First-principles data

We ran LC-ωPBE-D3(BJ)/SMD//B3LYP-D4 on the transformation of NH2OH plus GeH2(SiH3)2 into GeH(ONH2)(SiH3)2 plus H2 under aqueous conditions (undissociated molecules at 1 mol/L in pure water, no explicit solvent) (remark: checked against only a few measurements) and found that its change in Gibbs energy on reaction at 25 °C is 21.0 kJ/mol. We ran LC-ωPBE-D3(BJ)/SMD//B3LYP-D4 on the transformation of HBr plus Zn(OH)(SH)(H2O)2 into H2S plus ZnBr(OH)(H2O)2 under aqueous conditions (undissociated molecules at 1 mol/L in pure water, no explicit solvent) (remark: checked against only a few measurements) and found that its change in Gibbs energy on reaction at 25 °C is -69.6 kJ/mol. We ran PBE0-D3(BJ)/SMD//B3LYP-D4 on the transformation of HF plus SiF3(SiF3) into SiHF3 plus SiF4 under aqueous conditions (undissociated molecules at 1 mol/L in pure water, no explicit solvent) (remark: checked against only a few measurements; the continuum hydrates HF too weakly) and found that its change in Gibbs energy on reaction at 25 °C is -149.0 kJ/mol.